Computed values

compound & space group & system & theory & remark & result \\
\hline
CH3C(CH3)C(CH3)CH3 adsorbed on Ru/Si-terminated CsCl-type RuSi(110) & - & - & rev-vdW-DF2 & - & zero-point energy change on adsorption (ΔZPE) 0.04 eV; net Bader charge of the adsorbate -0.07 e; adsorption-induced work function shift Δφ for a surface area of 0.97 nm² per adsorbate -0.98 eV; maximum harmonic vibrational wavenumber of the adsorbate 3029 cm⁻¹ \\
hydroxylated monoclinic HfO₂(1̄11) surface (2.3 terminal OH/nm², 2.3 bridging OH/nm²) & - & O atom (in C9H24HfN3O3; bonded to O and C, and to Hf of the surface) of the adsorbed product of the step O-Hf(NEtMe)3* + O3 → O-Hf(NEtMe)2(NMeCHMe-OOOH)* (earlier: Hf(NEtMe)4 binds at O-H and loses NEtMe as HNEtMe), adsorbate coverage of 0.76 per nm² & r2SCAN ΔSCF on r2SCAN+rVV10 geometries & its lab check passed, but had no case like this; the product may have lower forms & initial-state part of BE(O 1s) − BE(substrate O 1s) 2.92 eV \\
pristine (010) facet of Pnma NiSi (smallest lattice constant b) & - & surface Ni atom (bonded to 4 Si, and to 2 C of the adsorbate; 0.2 Å above the adsorbate-free surface's top heavy atom) beside intact adsorbed benzene, adsorbate coverage of 0.89 per nm² & PBEsol ΔSCF on r2SCAN+rVV10 geometries & its lab check passed, but had no case like this; the thin slab distorts; the surface is metastable, as it has a lower form & binding energy offset of the nickel 2p3/2 photoemission peak from the substrate's own peak -0.53 eV \\
methylated a-SiO₂ (SiOCH model) with 2.8 Si-CH₃ and 1.4 OH per nm² & - & SiCl4 adsorbed, A = 1.45 nm², P = 10 Pa & transition-state theory on optB88-vdW//r2SCAN+rVV10 & not checked against measurements; one patch of a glass that a learned potential made; the slab may have a lower form & common logarithm of the fraction of sites occupied by the intact molecule at equilibrium at 250 °C, disregarding reactions -6.5 \\
a-InGaZnO₄ cooled at a rate of 3 × 10¹² K/s & - & O atom (neighbours Ga at 1.87 Å (which has 4 O), Zn at 1.98 Å (4 O), In at 2.14 Å (5 O), Ga at 2.20 Å (5 O); 2.88 Å from the defect) at an O vacancy holding one H (charge 0; as H on metal; the missing O was bonded to 3 In; nearest metals In at 2.1 Å, In at 2.1 Å, In at 2.2 Å, Zn at 2.9 Å and Ga at 3.5 Å) & LAK on r2SCAN geometries & not checked against measurements; a learned potential made the glass; it may ionize in a larger cell; this form is never the stable one in HSE06 & one-third of the trace of the ¹⁷O hyperfine tensor -40.2 MHz; ¹⁷O hyperfine principal value (smallest in magnitude) -34.4 MHz; intermediate-magnitude principal component of the oxygen-17 hyperfine interaction -34.6 MHz; ¹⁷O HFC tensor principal value of greatest magnitude -51.7 MHz \\
a-In–Ga–Zn–O with cation ratio In:Ga:Zn = 4:2:3 & - & O atom (neighbours Zn at 2.16 Å (which has 5 O), In at 2.18 Å (5 O), In at 2.20 Å (5 O), In at 2.26 Å (5 O); 2.82 Å from the defect) at an O vacancy (charge +1; the missing O was bonded to 4 In; nearest metals In at 2.2 Å, In at 2.3 Å, In at 2.4 Å, In at 2.5 Å and In at 3.2 Å) & r2SCAN & a learned potential made the glass; it may ionize in a larger cell; this form is never the stable one in HSE06 & s-orbital spin population in the atom's PAW sphere 0.008 electrons; on-site p spin magnetisation within the PAW radius 0.030 electrons \\
gas-phase dissociative ionization e⁻ + ZnMe(OtBu) → Zn(OtBu) + CH3⁺ + 2 e⁻ & - & - & PBE0-D3(BJ)//ωB97X-D3(BJ) & not checked against measurements & thermodynamic threshold energy at 0 K 13.11 eV \\
reaction 3 Rh(C2H4)2Cp(g) + 4 SiH3N(CH3)2(g) → Rh3Si4(s) + 3 CpH(g) + 4 CH3NCH2(g) + 6 C2H4(g) + 13/2 H2(g) & - & - & r2SCAN+rVV10//rev-vdW-DF2 & this method missed its lab check, putting depositions too far uphill & reaction energy without zero-point or thermal corrections 2.09 eV; free energy change of the reaction at 200 °C, 1 bar of each gas -7.03 eV; free energy change of the reaction at 300 °C, 1 bar of each gas -8.71 eV; free energy change of the reaction at 400 °C, 1 bar of each gas -10.38 eV \\
the reaction Rh(C2H4)2(acac)(g) + 2 (CH3)3CNH2(g) → Rh(s) + 2 CH2CNH(g) + 2 CH2CO(g) + 9/2 C2H6(g) & - & acac: acetylacetonate & ωB97M(2) with measured sublimation enthalpies & the same calculation in ωB97M-V missed its lab check & ΔHr at 298 K 4.17 eV \\
dissociation of an isolated MgCl(NCO) molecule into Mg(NCO) and Cl⁻ upon capture of a free electron & - & - & PBE0-D3(BJ)//ωB97X-D3(BJ) & not checked against measurements & thermodynamic threshold energy at 0 K 1.10 eV \\
perovskite-phase SrTiO₃ with Sn occupying 4 of the Ti sites in 8 formula units & - & single quasirandom supercell with P1 symmetry at zero stress, pseudocubic axes a, b, c from shortest to longest & LDA & the same calculation in PBEsol on the r2SCAN+rVV10 structure missed its lab check & ε∞,aa 5.02; clamped-ion permittivity along the b axis 5.00; high-frequency dielectric constant along c 5.01 \\
In dangling bond (backed by two As and one O) with Si in place of the In near the interface of HfO2 on In-terminated InAs(001) & - & d = 0.2 Å into InAs, measured from interface 1 (HfO₂ on the upper, cation-terminated (001) face of InAs) & HISS & one site in one model; one charge is only metastable; the same calculation in HSE06 missed its lab check & E(+1/0) − EV, with EV of InAs 1.10 eV \\
SrHg₂In₂ & I4/mmm, #139 & r²SCAN geometry & PBEsol & - & Sharvin conductance per unit area through the (001) plane 0.415 ×10¹⁵ S/m²; Sharvin conductance per unit area through the (100) plane 0.554 ×10¹⁵ S/m²; Sharvin conductance per unit area through the (110) plane 0.541 ×10¹⁵ S/m²; Sharvin conductance per unit area through the (101) plane 0.556 ×10¹⁵ S/m²; Sharvin conductance per unit area through the (111) plane 0.540 ×10¹⁵ S/m² \\
amorphous Ga-Zn mixed oxide with a molar Ga-to-Zn ratio of 1:1 & - & Ga atom (neighbours O at 1.84, 1.84, 1.86 and 1.89 Å; nearest metal Ga at 3.04 Å; 4.73 Å from the defect) at an O vacancy (charge +1; the missing O was bonded to 2 Ga and 1 Zn; nearest metals Ga at 1.9 Å, Ga at 1.9 Å, Ga at 3.5 Å, Ga at 3.6 Å and Zn at 3.6 Å) & HSE06 on r2SCAN geometries & a learned potential made the glass; the structure isn't a minimum in HSE06; this form is never the stable one in HSE06 & s-orbital spin population in the atom's PAW sphere 0.003 electrons; on-site p spin magnetisation within the PAW radius 0.004 electrons; l = 2 spin population in the atom's PAW augmentation sphere 0.001 electrons \\
Te-substituted Pca2₁ Hf₀.₅Zr₀.₅O₂, 3.12% of cation sites & - & no applied stress, one quasirandom Zr₁₆Hf₁₅TeO₆₄ supercell, single-domain homogeneous reversal, Pbcm-mediated, O crossing from one side of the cation planes to the other & r2SCAN+rVV10 & not checked against measurements & switching barrier Eb 153.8 meV per formula unit; ΔE(reversed − initial), same dopant site occupancy 0.5 meV per formula unit; spontaneous polarisation along c, taken as half the switched charge 68.8 μC/cm2 \\
gaseous B(vinyl) & - & name: vinylboron & binary-encounter-Bethe (BEB) theory on Hartree-Fock orbitals with an ωB97M-V threshold & not checked against measurements & maximum total electron-impact ionization cross section 7.00 Å²; electron energy E_max at peak ionization cross section 67 eV \\
the gas-phase reaction Si(OCH3)3(CH2CH2CH3) + cyclo[OSiH2OSiH2OSiH2] → Si(OCH3)2(CH2CH2CH3)(OSiH2OSiH2OSiH2OCH3) & - & second reactant: a molecular model of a siloxane ring of three Si; surface modeled: silica & ωB97X-D3(BJ) & - & ΔrS(298 K, 1 bar) -169.1 J/(mol K); zero-point energy correction to the reaction enthalpy 4.1 kJ mol⁻¹ \\
CH₃NC(C)O/Ru(101̄1) & - & - & rev-vdW-DF2 & this method missed its lab check & ΔE_form (ref. CH₄(g), H₂O(g), NH₃(g), H₂(g)) 2.66 eV \\
breaking of the Ge-O bond in a cluster model of GeO₂, GeCl₃-OGeH₃, on reaction with H₃PO₄ in the aqueous phase & - & with 3 extra explicit water molecules and 1 M etchant, via an associative route & ωB97M-V/C-PCM//B3LYP-D4 & this method missed its lab check & Gibbs free energy of the reactant complex relative to the separated reactants at 25 °C 45.1 kJ mol⁻¹; ΔG_TS1 relative to the sum of the isolated reactants (Ge–O bond making, T = 25 °C) 34.2 kJ mol⁻¹; free-energy difference at 25 °C (first intermediate, an adduct, minus separated reactants) 18.1 kJ mol⁻¹; G(TS2, 2 H transfers) − G(separated reactants) at 25 °C 46.4 kJ mol⁻¹; free energy of intermediate 2 (an adduct) with respect to the isolated reactants at 25 °C 48.5 kJ mol⁻¹; ΔG‡ for Ge-O bond cleavage via TS3 measured from the separated reactants at 25 °C 56.1 kJ mol⁻¹ \\
amorphous Ga-Zn oxide (Ga:Zn = 5:1) & - & O atom (bonded to 3 Ga; 3.43 Å from the defect) at interstitial H (charge -1; as H on metal; nearest metals Ga at 1.6 Å, Ga at 2.4 Å, Ga at 2.9 Å, Ga at 3.0 Å and Zn at 3.1 Å) & HSE06 on r2SCAN geometries & such values missed their lab check; a learned potential made the glass; usually not the lowest form at this charge & oxygen-17 quadrupolar coupling C_Q 5.94 MHz \\
gas-phase dissociation tBuOH → tBu + OH & - & parent molecule: tert-butanol & PBE0-D3(BJ)//ωB97X-D3(BJ) & not checked against measurements & BDE at 0 K 3.83 eV \\
H interstitial in an amorphous Ga-Zn mixed oxide (Ga:Zn = 2:1 by moles of metal) & - & averaged across sites & HISS & a learned potential made the glass; not checked against measurements & trap depth Ec − Et (1+/1-) 0.15 eV; trap depth below EC of the (+1/-1) level, after any downhill migration hop in each charge state 0.12 eV; Ec − E(+1/-1) (q = -1: hydride only) 0.06 eV \\
180° domain wall on the (100) plane of Pca2_1 ZrO₂ & - & with the tetragonal pattern reversed and the polar layers shifted by half a cell & PBEsol & not checked against measurements & wall energy 697.4 mJ/m²; areal energy barrier for the whole domain wall to move by one step, oxygen not leaving its cation tetrahedron 218.5 mJ/m²; polarization jump across the domain wall, O kept within its cation tetrahedron 108.8 μC/cm2 \\
reaction TiCl4(g) + 5/2 SiHCl3(g) + 3/2 H2(g) → TiSi(s) + 3/2 SiCl4(g) + 11/2 HCl(g) & - & - & RPBE//rev-vdW-DF2 & this method missed its lab check, putting depositions too far uphill & reaction energy without zero-point or thermal corrections 4.41 eV; free energy change of the reaction at 200 °C, 1 bar of each gas 3.26 eV; free energy change of the reaction at 300 °C, 1 bar of each gas 3.03 eV; free energy change of the reaction at 400 °C, 1 bar of each gas 2.80 eV \\
substitutional Ni on the Si sublattice at the Σ5 (210)/[001] STGB in fluorite NiSi₂ & - & boundary-plane supercell of 1.30 nm² containing one antisite atom & PBEsol & not checked against measurements & minimum segregation energy over all sites, relative to a substitutional site in bulk NiSi₂ (negative if bound) -0.25 eV \\
HfSi2 & Cmcm & stoichiometric crystal & RPBE + transition-state theory with r2SCAN vibrations & the same calculation in r2SCAN missed its lab check on diffusion in compounds; a lower path may exist & -d ln D/d(1/kBT) at 300 °C, D being the net-transport (not tracer) diffusivity of Hf along a 3.63 eV; log10 of the mass-transport (non-tracer) diffusion coefficient of Hf along the a axis in cm²/s at 100 °C -49.8; log10 of the mass-transport (non-tracer) diffusion coefficient of Hf along the a axis in cm²/s at 300 °C -32.7; log10 of the mass-transport (non-tracer) diffusion coefficient of Hf along the a axis in cm²/s at 400 °C -28.0 \\
C & Fd-3m & Au on C's site, neutral, 3 unpaired electrons & HSE06 & from a small supercell, whose images affect the defect strongly & separation between the gold atom and each of its 4 nearest carbon atoms 1.89 angstrom; force constant k of the Au–C stretch (4 nearest C atoms) 26.0 eV/Å² \\
V_O defect in the interface region of a-Al₂O₃ on a-InGa₃Zn₂O₈ & - & d = 1.1 Å from interface 1 into a-InGa₃Zn₂O₈, first shell 2 Ga / 1 In & r2SCAN & one site in one model; one charge is only metastable; the glass itself may hold the carrier; a lower structure may be missing; the same calculation in HSE06 missed its lab check & Et − Ev (+2/0), a-InGa₃Zn₂O₈ 2.52 eV \\
amorphous In-Ga-Zn oxide (In:Ga:Zn = 3:1:1) & - & In atom (neighbours O at 2.02, 2.03, 2.09 and 2.16 Å; nearest metal In at 3.23 Å; 2.1 Å from the defect) at an O vacancy (charge +2; the missing O was bonded to 3 In; nearest metals In at 2.1 Å, In at 2.2 Å, In at 2.3 Å, In at 3.2 Å and In at 3.3 Å) & HSE06 ΔSCF on r2SCAN geometries & not checked against measurements; a learned potential made the glass; without the cell's charged background, about 0.2 eV higher per unit of positive charge & EB(In 3d) − ⟨EB(In 3d, defect-free film)⟩ 0.49 eV \\
chlorine-terminated germanium (100) in the 2×1 reconstruction (one Cl at each end of every dimer) & - & recoil ejection of GeCl from the surface, GeCl group with 3 Ge–Ge bonds to the solid and its Ge at 2.03 Å below the outermost atom, launched as a whole along the outward normal, 1.28 nm² surface cell, T = 0 K & RPBE on r2SCAN geometries & the same calculation in r2SCAN missed its lab check on differences between elements' cohesive energies & energy required to fully detach neutral GeCl without re-optimisation of either fragment 3.73 eV \\
beta-trisilicon tetranitride & P6₃/m, #176 & Sc_Si & r2SCAN with HSE06 band edges & less sure for a partly filled d or f shell; a charge may not be stable; the carriers may be the host's own; the host's gap may be too narrow; this method missed its lab check & trap level Et − Ev (1-/2-) 5.76 eV; trap depth Ec − Et (1-/2-) 0.01 eV \\
first intermediate in the aqueous cleavage of the Si-N bond of SiH2(NH2)-NHSiH3 (a cluster model of hydrogen-rich nitride or polysilazane) by HF with H3O⁺ & - & 3 further explicit waters, etchant at 1 mol/L, its parts already together, associative path; at this point: adduct & ωB97M-V/SMD//B3LYP-D4 & - & bond order (Wiberg) of the Si–N linkage to the departing fragment 0.78; IAO charge on the central Si atom 1.24 e; leaving-nitrogen IAO charge -1.17 e; WBI(Si–O, new bond) 0.35 \\